With DFT-HSE06, we obtain for IrSiTe3 [R-3] a computed least direct gap of 1.53 eV.